Calculated properties

compound, space group, system, functional, remark, result
RuHf2Si2 (0 1 0), "C2/m, monoclinic", t_film = 6.0 Å, HSE06, -, electronic density of states near the Fermi level (within about 0.2 eV) 0.571 states/eV per atom
Hf3ZnO, Cmcm, "(110) surface, 6.4 Å film", HSE06, -, computed E_g 0.00 eV
YPt2Si, Pnma, "(100) surface, 7.3 Å film", r²SCAN+SOC, -, surface formation energy 1.89 J m⁻²
AlZnAsS, "Cm, monoclinic", -, r²SCAN, -, average volume per atom 21.2 A^3/atom
Cr2GaRbO8, "C2/m, monoclinic", "Nb dopant on a Cr site, site fraction 1/6", r²SCAN, -, net spin magnetisation per cell 1 Bohr magnetons; largest atomic spin magnetic moment 0.720 Bohr magnetons
ilmenite CdSnO3, R-3, -, vdW-DF3-opt2, -, average volume per atom 13.2 A^3/atom
ordered PbS0.25Se0.75 (1 0 0), "P2_1/m, monoclinic", t_film = 8.6 Å, r²SCAN+rVV10, -, ionisation energy 4.77 eV
In6GaP4As3, Cm, "S substituting for As (next to 4 In), 1 in 9", r²SCAN, -, "a-axis lattice constant 7.280 Å; length of lattice vector b 4.201 Å; length of lattice vector c 24.11 Å; ⟨d_NN⟩ (dopant site, 4-fold coordination) 2.639 Å; relative variation of the volume per atom 0.382 %"
In2MgGeO6, "R3, rhombohedral", "neutral missing O atom (site 1 of 2), simulation box of 40 atoms", GW (G₀W₀@r²SCAN), -, computed widest gap in the density of states around E_F 3.072 eV; computed ε(lowest unoccupied) − ε(highest occupied) 3.072 eV
GaRu4Ti5 (1 1 0), "P4/mmm, tetragonal", t_film = 6.5 Å, r²SCAN, -, electronic density of states near the Fermi level (within about 0.2 eV) 0.834 states/eV per atom
Sr4GeTeI2, "P2/m, monoclinic", "neutral I interstitial, pure-element reservoirs, 32-atom supercell", PBEsol, -, E_f -1.20 eV
VCuRb2S4, "Fddd, orthorhombic", "Mo dopant on a vanadium site, site fraction 1/4", r²SCAN, -, net spin magnetisation per cell 1 Bohr magnetons; largest atomic spin magnetic moment 0.614 Bohr magnetons
Sn2OFBr, "Cmme, orthorhombic", -, HISS, -, average electron effective mass 0.34 m_e
MoSi2-type Ti2Pd, I4/mmm, "La substituting for Ti, 1 in 18", MS-PBEl, doubtful: it includes the strain energy of another functional's geometry, ΔE_sub 1.83 eV
GaPtLa2 (0 1 0), "P2_1/m, monoclinic", t_film = 6.5 Å, r²SCAN+SOC, doubtful: it includes the strain energy of another functional's geometry, surface formation energy 0.99 J m⁻²
AgRb2Cl7 (0 1 0), "C2/m, monoclinic", t_film = 10.3 Å, r²SCAN, -, EA 6.32 eV
Al3Ga2P2Sb3, "Cm, monoclinic", -, PBEsol, doubtful: the gap is so narrow that the bands may be inverted, average electron effective mass 0.18 m_e
AgCd2GaO4, I-42m, "(100) surface, 12.8 Å film", HSE06, -, EA 6.21 eV
HfTeHI, R3m, "sheet, 1 layer", HSE06+D3(BJ), doubtful, EA 2.17 eV
CdPb4S3Se2 (1 0 0), "I4mm, tetragonal", t_film = 6.3 Å, TPSS, doubtful: it includes the strain energy of another functional's geometry, surface formation energy 0.49 J m⁻²
Zn4Cd3Se7, "R3, rhombohedral", "neutral missing Zn atom (site 2 of 2), pure-element reservoirs, 42-atom supercell", TM, doubtful: it includes the strain energy of another functional's geometry, E_f 3.02 eV
Cu2CaS2 (11-20), "P-3m1, trigonal", t_film = 15.4 Å, r²SCAN+D4, -, EA 2.40 eV
Zn5AuNi6 (0 0 1), "P2/m, monoclinic", t_film = 6.2 Å, PBEsol, doubtful: the cell's symmetry or starting geometry may have kept it from a lower structure, surface formation energy 1.84 J m⁻²
CoW3Mo2Ta6, "Immm, orthorhombic", -, EAM (force field), -, compression modulus 208 GPa
AlAuCa (10-10), "P-62m, hexagonal", t_film = 12.3 Å, r²SCAN, -, electronic density of states near the Fermi level (within about 0.2 eV) 0.499 states/eV per atom
CsBiSTe, R3m, -, TASK, doubtful, orientationally averaged effective hole mass (harmonic average) 0.790 m_e
Nb2MnTi7Hf2N12, "I4mm, tetragonal", intermediate defect pair, r²SCAN, -, electronic density of states near the Fermi level (within about 0.4 eV) 0.392 states/eV per atom; spin polarization ratio near the Fermi energy -1.34 %; net spin magnetisation per cell 8.233 Bohr magnetons; largest atomic spin magnetic moment 3.801 Bohr magnetons; defect–defect interaction energy (negative if attractive) -0.025 eV
NiHf4Si (1 0 1), "P4/mcc, tetragonal", t_film = 6.0 Å, r²SCAN, -, average nearest-neighbour interatomic distance 2.624 Å; vertical distance between the film's topmost and bottommost nuclei 4.603 Å; shortest interatomic contact 2.526 Å
AlNb3C2N2, "P3m1, trigonal", "neutral missing C atom (site 1 of 2), simulation box of 32 atoms", SCAN, -, electronic density of states near the Fermi level (within about 0.4 eV) 0.411 states/eV per atom
In2Sc2K4PO7, "P1, triclinic", intermediate defect pair, r²SCAN+rVV10, -, defect–defect interaction energy (negative if attractive) -2.777 eV
BaIr2GaSn, P4/nmm, "neutral Ga vacancy, 30-atom cell", HSE06, -, electronic density of states near the Fermi level (within about 0.4 eV) 0.331 states/eV per atom
KP (1 0 0), "P2_12_12_1, orthorhombic", t_film = 12.0 Å, SCAN, -, ionisation energy 2.48 eV